Calculated properties

With HISS, we obtain for substitutional C on the Si site near the SiO2/4H-SiC(1-100) interface (2.0 Å into the 4H-SiC from interface 1, at a site bonded to 4 C) (remark: one site in one model; the same calculation in HSE06 missed its lab check) an ε(+1/0) − E_VBM, 4H-SiC of 0.79 eV and an ε(0/-1) − E_VBM, 4H-SiC of 3.39 eV.